According to r2SCAN+rVV10, O2 Te1 Y2 (space group I4/mmm) has a density of 5.91 g/cm³, an energy above competing phases of -128 meV/atom and a cohesive energy of 6.68 eV/atom.